[HSE06] CuZn2AlSe4 [I-42m, No. 121], (001) facet, terminated by half a plane of Zn, with 2 Se beneath, from the bulk band edges: valence band maximum below the vacuum level = 5.66 eV
[HSE06] YMoN3 [C2/c, No. 15], (001) facet, N-terminated, with 2 N beneath, from the bulk band edges: valence band maximum below the vacuum level = 6.54 eV
[r2SCAN+rVV10] C4H14Br4N2Pb [P-1, No. 2], (-111) facet, Br-terminated, with HBr beneath, from the bulk band edges: valence band maximum below the vacuum level = 6.05 eV
[HSE06] NiSc7Cl12 [R-3], (31-42) surface, ending in Sc over NiSc5Cl12, from the bulk band edges: valence band maximum below the vacuum level = 3.84 eV
[HSE06] La3YO6 [R-3, No. 148], (21-34) facet, LaO-terminated, with LaO and La2Y2O8 beneath, from the bulk band edges: valence band maximum below the vacuum level = 5.39 eV
[r2SCAN+U] SrAg2MnV2O8 [C2/c, No. 15], (001) facet, terminated by half a plane of SrO2, with V, O, AgO, O, Mn, O, AgO, O, V, SrO2 and V beneath, from the bulk band edges: valence band maximum below the vacuum level = 4.66 eV
[HSE06] Sr2ScSbO6 [P21/c], (001) surface, ending in Sr2O2 over 2 O, from the bulk band edges: valence band maximum below the vacuum level = 5.16 eV
[r2SCAN+U] tetragonal spinel MnV2O4 [I41/a, No. 88], (110) facet, terminated by half a plane of Mn, with 2 O beneath, from the bulk band edges: valence band maximum below the vacuum level = 3.99 eV
[r2SCAN+U] NaLaNiWO6 [P21/m, No. 11], (100) facet, terminated by 2 O, with O and Na beneath, from the bulk band edges: valence band maximum below the vacuum level = 6.45 eV
[r²SCAN] Pb3(AsO4)2 [R-3m], (10-14) surface, ending in O over 2 O, As and Pb, from the bulk band edges: valence band maximum below the vacuum level = 7.33 eV
[HSE06] thulium phosphate [I41/amd, No. 141], (101) facet, Tm-terminated, with 2 O beneath, from the bulk band edges (remark: 4f levels left out): valence band maximum below the vacuum level = 6.50 eV
[HSE06] Na2Pd3O4 [Immm, No. 71], (011) facet, Pd-terminated, with O beneath, from the bulk band edges: valence band maximum below the vacuum level = 4.89 eV
[HSE06] palladium dioxide [Pnnm, No. 58], (110) facet, O-terminated, with O and 2 Pd beneath, from the bulk band edges: valence band maximum below the vacuum level = 8.89 eV
[HSE06] PbSnTe2 [R3m], (01-18) surface, ending in Pb over Te, from the bulk band edges: valence band maximum below the vacuum level = 4.05 eV
[r2SCAN+rVV10] U(P2S6)2 [I41/a, No. 88], (110) facet, terminated by half a plane of S, with half a plane of S, S, P, P, S, S, S, U, S, S, S, P, P, S and 2 S beneath, from the bulk band edges: valence band maximum below the vacuum level = 6.10 eV
[r2SCAN+rVV10] AgCu2TaSe4 [P-42m, No. 111], (101) facet, terminated by half a plane of AgCuSe2, with Se beneath, from the bulk band edges: valence band maximum below the vacuum level = 5.29 eV